Calculations on chlorine-site oxygen (site 2 of 4) in SbI<sub>3</sub>Cl<sub>8</sub> in No. 2 (1 in 24) with PBE+D3(BJ) yield a net spin magnetic moment per cell of 1 μ_B and a largest local magnetic moment (spin contribution) of 0.332 μ_B.
With PBE+D3, we obtain for Al<sub>3</sub>In<sub>2</sub>As<sub>4</sub>P in No. 44 a directional harmonic mean hole mass ⟨1/m<sub>h</sub>*⟩⁻¹ of 0.355 m_e.
Calculations on Co2NiSi6 in P-3m1 with r2SCAN+rVV10 yield a D(E) averaged from about 0.4 eV below to about 0.4 eV above E<sub>F</sub> of 0.210 states/eV per atom.
Calculations on a neutral selenium-on-arsenic antisite (6-fold site) in a sheet of arsenic triselenide (30-atom cell) with r2SCAN yield a calculated largest E<sub>g</sub> near the Fermi energy of 0.574 eV and a calculated energy of the lowest unoccupied state relative to the highest occupied state of 0.000 eV.
With PET-OMat-S (machine-learned potential), we obtain for Pd2Ni3 in Immm (remark: without LO-TO splitting) a highest optical phonon frequency at Γ of 237 cm^-1.
Calculations on Zr<sub>5</sub>HfN<sub>6</sub> in No. 187 with LAK yield a D(E) averaged from about 0.4 eV below to about 0.4 eV above E<sub>F</sub> of 0.263 states/eV per atom.
Calculations on silicon-site boron in beta-silicon nitride (1 in 12) with PBE+D3 (remark: doubtful: the moment doesn't fit the electron count, so bands are partly filled on this k-mesh) yield a net spin magnetic moment per cell of 0.778 μ_B and a largest local magnetic moment (spin contribution) of 0.160 μ_B.
Calculations on AlGaPSb(11-20) in No. 156 (6.1 Å film) with r2SCAN yield an electron affinity of 4.6 eV.
Calculations on In<sub>5</sub>NAs<sub>4</sub>(11-20) in No. 160 (6.3 Å film) with PBE yield a valence band maximum below the vacuum level of 4.9 eV.
Calculations on hafnium trisulfide in No. 11 with vdW-DF2 yield a calculated band-gap energy of 1.1 eV. As measured, it has an optical gap of 1.95 eV (ZrSe3 type, diffuse reflectance spectroscopy).
With MACE-MPA-0 (machine-learned potential), we obtain for Al<sub>3</sub>GaN<sub>3</sub>P in No. 156 (remark: without LO-TO splitting) a highest optical phonon frequency at Γ of 695 cm^-1.
With HSE06@PBE, we obtain for the (010) surface of SnGeO4 in P21/c (9.4 Å film) an electron affinity of 6.3 eV.
Calculations on silicon-site vanadium (site 2 of 2) in ZrHfSi<sub>2</sub>O<sub>8</sub> in No. 8 (25% V) with r2SCAN yield a net spin magnetic moment per cell of 1 μ_B and a largest local magnetic moment (spin contribution) of 0.707 μ_B.
With PBE, we obtain for a neutral oxygen vacancy (2-fold site) in Ca<sub>3</sub>P<sub>2</sub>O<sub>8</sub> in No. 166 (52-atom cell, from the pure elements) (remark: doubtful: it includes the strain energy of another functional's geometry) an E<sub>f</sub> of 4.4 eV.
With r2SCAN, we obtain for a neutral zinc vacancy in zinc sulfide in No. 119 (under -1.2% of biaxial strain in the (001) plane, 32-atom cell) (remark: doubtful: the moment doesn't fit the electron count, so bands are partly filled on this k-mesh) a net spin magnetic moment per cell of 0.889 μ_B and a largest local magnetic moment (spin contribution) of 0.107 μ_B.
Calculations on Ni<sub>6</sub>ScC<sub>2</sub>TeS in No. 6 with PBEsol yield a V/N of 13 Å³/atom.